Calculated properties

Within transition-state theory on r²SCAN+rVV10, tetrakis(dimethylamido)hafnium adsorbed on a full inhibitor layer of 3-hexyne (bound by hexyne + H* → C6H11*; 2.7 per nm²), less one molecule per cell, on amorphous MoO3 with 4.1 OH per nm² (a model of molybdenum's native oxide) (1.46 nm² cell) (remark: not checked against measurements; one patch of a glass that a learned potential made; with estimated vibrations) is found to have an Arrhenius activation energy of molecular desorption at 250 °C of 0.97 eV, a log10 of the attempt frequency for molecular desorption in s⁻¹ at 250 °C of 19.1, a log10 of the rate coefficient for molecular desorption in s⁻¹ at 150 °C of 7.5, a log10 of the rate coefficient for molecular desorption in s⁻¹ at 250 °C of 9.8 and a log10 of the rate coefficient for molecular desorption in s⁻¹ at 350 °C of 11.2.
MoO2Cl2 adsorbed on a full inhibitor layer of butanethiol (bound by BuSH + OH* → C4H9S* + H2O; 3.8 per nm²) on hydroxylated (1̄11) surface of monoclinic HfO₂ with terminal and bridging OH coverages of 2.3 and 2.3 nm⁻², respectively (A = 1.31 nm² per cell) was studied in transition-state theory on rev-vdW-DF2//r²SCAN+rVV10 (remark: not checked against measurements; with estimated vibrations), where its Arrhenius activation energy of molecular desorption at 400 °C equals 0.75 eV, its log10 of the rate coefficient for molecular desorption in s⁻¹ at 250 °C equals 9.8, its log10 of the rate coefficient for molecular desorption in s⁻¹ at 400 °C equals 11.4 and its log10 of the rate coefficient for molecular desorption in s⁻¹ at 550 °C equals 12.4.
Mo(CO)6 adsorbed on a full inhibitor layer of octylphosphonic acid (bound by OctPO3H2 → OctPO3H2*; 4.5 per nm²), less one molecule per cell, on amorphous Al2O3 with 7.2 OH per nm² (1.11 nm² cell) was studied in transition-state theory on HSE06-D3(BJ)//r²SCAN+rVV10 (remark: not checked against measurements; one patch of a glass that a learned potential made; the reference layer relaxed to a lower form; the slab has a lower form; with estimated vibrations), where its Arrhenius activation energy of molecular desorption at 250 °C equals 0.50 eV, its log10 of the rate coefficient for molecular desorption in s⁻¹ at 150 °C equals 10.4, its log10 of the rate coefficient for molecular desorption in s⁻¹ at 250 °C equals 11.6 and its log10 of the rate coefficient for molecular desorption in s⁻¹ at 350 °C equals 12.3.
Within transition-state theory on rev-vdW-DF2//r²SCAN+rVV10, tricarbonyl(trimethylenemethane)ruthenium adsorbed on a full inhibitor layer of 1,2-ethanedithiol (bound by ethanedithiol → C2H5S2* + ½ H2; 3.4 per nm²), less one molecule per cell, on bare TiN(100) surface (A = 1.78 nm² per cell) (remark: not checked against measurements; the reference layer relaxed to a lower form; with estimated vibrations) is found to have an Arrhenius activation energy of molecular desorption at 250 °C of 0.73 eV, a log10 of the rate coefficient for molecular desorption in s⁻¹ at 150 °C of 10.6 and a log10 of the rate coefficient for molecular desorption in s⁻¹ at 250 °C of 12.3.
MoCl5 adsorbed on a full inhibitor layer of butanethiol (bound by BuSH → C4H9S* + H*; 3.6 per nm²), less one molecule per cell, on CoSi₂(111) (bare, Si-Co-Si termination) (A = 1.10 nm² per cell) was studied in transition-state theory on optB88-vdW//r²SCAN+rVV10 (remark: not checked against measurements; with estimated vibrations), where its Arrhenius activation energy of molecular desorption at 400 °C equals 2.08 eV, its log10 of the rate coefficient for molecular desorption in s⁻¹ at 250 °C equals -1.2, its log10 of the rate coefficient for molecular desorption in s⁻¹ at 400 °C equals 3.3 and its log10 of the rate coefficient for molecular desorption in s⁻¹ at 550 °C equals 6.1.
H2O adsorbed on a full inhibitor layer of 3-hexyne (bound by hexyne + H* → C6H11*; 2.8 per nm²) on wurtzite CoO(0001) with 5.7 bridging OH per nm² (a model of native cobalt oxide) (A = 1.40 nm² per cell) was studied in transition-state theory on r²SCAN+rVV10 (remark: this method missed its lab check on layers' densities and losses; includes a rearrangement of the surface), where its Arrhenius activation energy of molecular desorption at 250 °C equals 0.83 eV, its log10 of the attempt frequency for molecular desorption in s⁻¹ at 250 °C equals 17.2, its log10 of the rate coefficient for molecular desorption in s⁻¹ at 150 °C equals 7.2, its log10 of the rate coefficient for molecular desorption in s⁻¹ at 250 °C equals 9.2, its log10 of the rate coefficient for molecular desorption in s⁻¹ at 350 °C equals 10.4 and its log10 of the rate coefficient for molecular desorption in s⁻¹ at 450 °C equals 11.3.
MoO2Cl2 adsorbed on a full inhibitor layer of 3-hexyne (bound by hexyne + H* → C6H11*; 2.7 per nm²), less one molecule per cell, on amorphous WO₃ with an OH density of 4.1 nm⁻², as a model of native W oxide (A = 1.46 nm² per cell) was studied in transition-state theory on HSE06-D3(BJ)//r²SCAN+rVV10 (remark: not checked against measurements; one patch of a glass that a learned potential made; with estimated vibrations), where its Arrhenius activation energy of molecular desorption at 400 °C equals 0.61 eV, its log10 of the rate coefficient for molecular desorption in s⁻¹ at 250 °C equals 10.5, its log10 of the rate coefficient for molecular desorption in s⁻¹ at 400 °C equals 11.8 and its log10 of the rate coefficient for molecular desorption in s⁻¹ at 550 °C equals 12.7.
Tricarbonyl(trimethylenemethane)ruthenium adsorbed on a full inhibitor layer of aniline (bound by aniline → C6H6N* + ½ H2; 3.9 per nm²) on bare (100) face of copper (A = 1.01 nm² per cell) was studied in transition-state theory on r²SCAN+rVV10 (remark: not checked against measurements; with estimated vibrations), where its Arrhenius activation energy of molecular desorption at 250 °C equals 0.51 eV, its log10 of the attempt frequency for molecular desorption in s⁻¹ at 250 °C equals 17.6, its log10 of the rate coefficient for molecular desorption in s⁻¹ at 150 °C equals 11.4 and its log10 of the rate coefficient for molecular desorption in s⁻¹ at 250 °C equals 12.6.
Within transition-state theory on optB88-vdW//r²SCAN+rVV10, MoCl5 adsorbed on a full inhibitor layer of phenol (bound by phenol → C6H5O* + ½ H2; 2.7 per nm²) on bare (110) face of tungsten (A = 1.48 nm² per cell) (remark: not checked against measurements; with estimated vibrations) is found to have an Arrhenius activation energy of molecular desorption at 400 °C of 1.81 eV, a log10 of the rate coefficient for molecular desorption in s⁻¹ at 250 °C of 1.2, a log10 of the rate coefficient for molecular desorption in s⁻¹ at 400 °C of 5.1 and a log10 of the rate coefficient for molecular desorption in s⁻¹ at 550 °C of 7.6.
Bis(cyclopentadienyl)nickel adsorbed on a full inhibitor layer of (dimethylamino)trimethylsilane (bound by SiMe3(NMe2) + H* → SiC3H9* + C2H7N; 2.8 per nm²), less one molecule per cell, on non-crystalline SiO₂ with 4.1 surface OH groups per square nanometer (A = 1.45 nm² per cell) was studied in transition-state theory on optB88-vdW//r²SCAN+rVV10 (remark: not checked against measurements; one patch of a glass that a learned potential made; the slab has a lower form; with estimated vibrations), where its Arrhenius activation energy of molecular desorption at 250 °C equals 0.79 eV, its log10 of the rate coefficient for molecular desorption in s⁻¹ at 150 °C equals 6.8, its log10 of the rate coefficient for molecular desorption in s⁻¹ at 250 °C equals 8.6 and its log10 of the rate coefficient for molecular desorption in s⁻¹ at 350 °C equals 9.8.
(1-ethyl-1,4-cyclohexadiene)(ethylbenzene)ruthenium adsorbed on pristine C54-TiSi₂(001) (A = 1.57 nm² per cell) was studied in transition-state theory on rev-vdW-DF2//r²SCAN+rVV10 (remark: not checked against measurements; the adsorbed molecule has a nearly broken bond; the slab has a lower form), where its Arrhenius activation energy of molecular desorption at 250 °C equals 3.15 eV, its log10 of the rate coefficient for molecular desorption in s⁻¹ at 150 °C equals -19.6, its log10 of the rate coefficient for molecular desorption in s⁻¹ at 250 °C equals -12.4, its log10 of the rate coefficient for molecular desorption in s⁻¹ at 350 °C equals -7.6 and its log10 of the rate coefficient for molecular desorption in s⁻¹ at 450 °C equals -4.1.
Pentakis(dimethylamido)tantalum adsorbed on a full inhibitor layer of bis(dimethylamino)dimethylsilane (bound by SiMe2(NMe2)2 → SiC4H12N* + C2H6N*; 1.3 per nm²), less one molecule per cell, on bare cubic TaN(100), distorted (1.54 nm² cell) was studied in transition-state theory on rev-vdW-DF2//r²SCAN+rVV10 (remark: not checked against measurements; its electronic state is in doubt; the ideal slab's distortion is peculiar to this cell; with estimated vibrations), where its Arrhenius activation energy of molecular desorption at 250 °C equals 1.37 eV, its log10 of the rate coefficient for molecular desorption in s⁻¹ at 150 °C equals 6.1, its log10 of the rate coefficient for molecular desorption in s⁻¹ at 250 °C equals 9.3 and its log10 of the rate coefficient for molecular desorption in s⁻¹ at 350 °C equals 11.4.
Tetrakis(dimethylamido)hafnium adsorbed on a full inhibitor layer of (dimethylamino)trimethylsilane (bound by SiMe3(NMe2) + H* → SiC3H9* + C2H7N; 3.3 per nm²), less one molecule per cell, on Si₀.₅Ge₀.₅(100) with Si-OH and Ge-H on every dimer, zigzagging between the two sides of the row (A = 1.22 nm² per cell) was studied in transition-state theory on ωB97M-V//r²SCAN+rVV10 (remark: not checked against measurements; one random arrangement of the alloy; with estimated vibrations), where its Arrhenius activation energy of molecular desorption at 250 °C equals 0.85 eV, its log10 of the rate coefficient for molecular desorption in s⁻¹ at 150 °C equals 9.0, its log10 of the rate coefficient for molecular desorption in s⁻¹ at 250 °C equals 10.9 and its log10 of the rate coefficient for molecular desorption in s⁻¹ at 350 °C equals 12.2.
Within transition-state theory on r²SCAN+rVV10, trimethylaluminium adsorbed on disordered RuO₂ layer on Ru(0001), with 3.8 OH per nm² (a model of ruthenium's native oxide) (A = 1.57 nm² per cell) (remark: not checked against measurements; a lower, reacted state exists; includes a change of the surface's moments; includes a rearrangement of the surface; one patch of a glass that a learned potential made) is found to have an Arrhenius activation energy of molecular desorption at 250 °C of 2.17 eV, a log10 of the attempt frequency for molecular desorption in s⁻¹ at 250 °C of 19.8, a log10 of the rate coefficient for molecular desorption in s⁻¹ at 150 °C of -6.1, a log10 of the rate coefficient for molecular desorption in s⁻¹ at 250 °C of -1.1, a log10 of the rate coefficient for molecular desorption in s⁻¹ at 350 °C of 2.3 and a log10 of the rate coefficient for molecular desorption in s⁻¹ at 450 °C of 4.7.
Bis(cyclopentadienyl)nickel adsorbed on a full inhibitor layer of (dimethylamino)trimethylsilane (bound by SiMe3(NMe2) → SiC5H14N* + ½ H2; 1.9 per nm²) on bare (0001) face of ruthenium (A = 1.57 nm² per cell) was studied in transition-state theory on optB88-vdW//r²SCAN+rVV10 (remark: not checked against measurements; with estimated vibrations), where its Arrhenius activation energy of molecular desorption at 250 °C equals 0.50 eV, its log10 of the rate coefficient for molecular desorption in s⁻¹ at 150 °C equals 10.7, its log10 of the rate coefficient for molecular desorption in s⁻¹ at 250 °C equals 11.9 and its log10 of the rate coefficient for molecular desorption in s⁻¹ at 350 °C equals 12.6.
Within transition-state theory on HSE06-D3(BJ)//r²SCAN+rVV10, tricarbonyl(trimethylenemethane)ruthenium adsorbed on a full inhibitor layer of (dimethylamino)trimethylsilane (bound by SiMe3(NMe2) + H* → SiC3H9* + C2H7N; 3.4 per nm²), less one molecule per cell, on OH- and H-passivated Si(100)-(2×1) with one of each on every dimer and the OH groups lined up on a single side of the row (A = 1.18 nm² per cell) (remark: not checked against measurements; with estimated vibrations) is found to have an Arrhenius activation energy of molecular desorption at 250 °C of 0.67 eV, a log10 of the rate coefficient for molecular desorption in s⁻¹ at 150 °C of 9.5, a log10 of the rate coefficient for molecular desorption in s⁻¹ at 250 °C of 11.1 and a log10 of the rate coefficient for molecular desorption in s⁻¹ at 350 °C of 12.1.
Within transition-state theory on HSE06-D3(BJ)//r²SCAN+rVV10, tricarbonyl(cycloheptatriene)molybdenum adsorbed on hydroxylated monoclinic ZrO₂(1̄11) with 4.5 bridging OH nm⁻² (A = 1.33 nm² per cell) (remark: not checked against measurements; a lower, reacted state exists; includes a rearrangement of the surface) is found to have an Arrhenius activation energy of molecular desorption at 250 °C of 1.11 eV, a log10 of the rate coefficient for molecular desorption in s⁻¹ at 150 °C of 5.4, a log10 of the rate coefficient for molecular desorption in s⁻¹ at 250 °C of 7.9, a log10 of the rate coefficient for molecular desorption in s⁻¹ at 350 °C of 9.6 and a log10 of the rate coefficient for molecular desorption in s⁻¹ at 450 °C of 10.8.
MoCl5 adsorbed on a full inhibitor layer of (dimethylamino)trimethylsilane (bound by SiMe3(NMe2) → SiC3H9* + C2H6N*; 1.1 per nm²) on Mo(110) + (2×1)-O(3-fold hollow) at θ = 1/2 (A = 1.82 nm² per cell) was studied in transition-state theory on r²SCAN+rVV10 (remark: not checked against measurements; with estimated vibrations), where its Arrhenius activation energy of molecular desorption at 400 °C equals 2.89 eV, its log10 of the attempt frequency for molecular desorption in s⁻¹ at 400 °C equals 17.7, its log10 of the rate coefficient for molecular desorption in s⁻¹ at 250 °C equals -10.2, its log10 of the rate coefficient for molecular desorption in s⁻¹ at 400 °C equals -4.0 and its log10 of the rate coefficient for molecular desorption in s⁻¹ at 550 °C equals 0.0.
MoO2Cl2 adsorbed on a full inhibitor layer of pyridine (bound by pyridine → C5H4N* + ½ H2; 4.2 per nm²) on bare (111) face of platinum (A = 1.67 nm² per cell) was studied in transition-state theory on rev-vdW-DF2//r²SCAN+rVV10 (remark: not checked against measurements; the adsorbed precursor is ionized, so this holds only at about one per cell; with estimated vibrations), where its Arrhenius activation energy of molecular desorption at 400 °C equals 0.69 eV, its log10 of the rate coefficient for molecular desorption in s⁻¹ at 250 °C equals 9.8, its log10 of the rate coefficient for molecular desorption in s⁻¹ at 400 °C equals 11.3 and its log10 of the rate coefficient for molecular desorption in s⁻¹ at 550 °C equals 12.2.
Within transition-state theory on rev-vdW-DF2//r²SCAN+rVV10, bis(ethylcyclopentadienyl)ruthenium adsorbed on hydroxylated rutile SnO₂(110), with 4.7 terminal OH and 4.7 bridging OH per nm² (A = 1.29 nm² per cell) (remark: not checked against measurements; an electron probably moves on adsorption; sensitive to the slab's thickness) is found to have an Arrhenius activation energy of molecular desorption at 250 °C of 0.73 eV, a log10 of the rate coefficient for molecular desorption in s⁻¹ at 150 °C of 8.6, a log10 of the rate coefficient for molecular desorption in s⁻¹ at 250 °C of 10.3, a log10 of the rate coefficient for molecular desorption in s⁻¹ at 350 °C of 11.4 and a log10 of the rate coefficient for molecular desorption in s⁻¹ at 450 °C of 12.2.
Tetrakis(dimethylamido)hafnium adsorbed on a full inhibitor layer of 1,2-ethanedithiol (bound by ethanedithiol + NH2* → C2H5S2* + NH3; 3.4 per nm²) on amorphous Si₃N₄ film surface with NH₂ and NH site densities of 4.3 and 4.3 nm⁻², respectively (A = 1.16 nm² per cell) was studied in transition-state theory on HSE06-D3(BJ)//r²SCAN+rVV10 (remark: not checked against measurements; one patch of a glass that a learned potential made; the reference layer relaxed to a lower form; the slab has a lower form; with estimated vibrations), where its Arrhenius activation energy of molecular desorption at 250 °C equals 0.82 eV, its log10 of the rate coefficient for molecular desorption in s⁻¹ at 150 °C equals 10.2 and its log10 of the rate coefficient for molecular desorption in s⁻¹ at 250 °C equals 12.1.
Within transition-state theory on rev-vdW-DF2//r²SCAN+rVV10, tricarbonyl(trimethylenemethane)ruthenium adsorbed on pristine tetragonal W₂N(001) adopting the β-Mo₂N structure (A = 1.46 nm² per cell) (remark: not checked against measurements; its electronic state is in doubt; the adsorbed molecule has a nearly broken bond; the slab has a lower form) is found to have an Arrhenius activation energy of molecular desorption at 250 °C of 4.42 eV, a log10 of the rate coefficient for molecular desorption in s⁻¹ at 150 °C of -31.8, a log10 of the rate coefficient for molecular desorption in s⁻¹ at 250 °C of -21.7, a log10 of the rate coefficient for molecular desorption in s⁻¹ at 350 °C of -14.9 and a log10 of the rate coefficient for molecular desorption in s⁻¹ at 450 °C of -10.0.
Tricarbonyl(trimethylenemethane)ruthenium adsorbed on bare (111) face of rhodium (A = 0.99 nm² per cell) was studied in transition-state theory on r²SCAN+rVV10 (remark: r2SCAN+rVV10's magnetism here may be an artefact), where its Arrhenius activation energy of molecular desorption at 250 °C equals 3.33 eV, its log10 of the attempt frequency for molecular desorption in s⁻¹ at 250 °C equals 19.3, its log10 of the rate coefficient for molecular desorption in s⁻¹ at 150 °C equals -20.4, its log10 of the rate coefficient for molecular desorption in s⁻¹ at 250 °C equals -12.8, its log10 of the rate coefficient for molecular desorption in s⁻¹ at 350 °C equals -7.7 and its log10 of the rate coefficient for molecular desorption in s⁻¹ at 450 °C equals -4.0.